atomic F adsorbed on Ru/Si-terminated CsCl-type RuSi(110) precovered with 10.3 F per nm², 0.97 nm² cell by optB88-vdW//rev-vdW-DF2 (remark: the same calculation in rev-vdW-DF2 missed its lab check on clean surfaces; the surface itself rearranges; the layer rearranges into a lower form than its reference; an adsorbed state may be short-lived; the search may have missed a lower arrangement of the layer; may include a further rebuilding of the surface; the layer is metastable) → adsorption energy (negative if bound) -4.41 eV, change in adsorption energy from the clean surface (positive if weaker) 0.39 eV
InSb (F-43m) with C replacing 1.56% of the In atoms (2.3×10²⁰ cm⁻³), neutral dopants in a periodic supercell, lattice constants fixed at the undoped r2SCAN+rVV10 values, without SOC by DFT (r2SCAN) (remark: not checked against measurements) → shift of the valence band edge on doping (aligned at the host's cores) -0.013 eV, spectral weight kept by the valence band edge 97 %, share of the valence band edge on C 0.2 %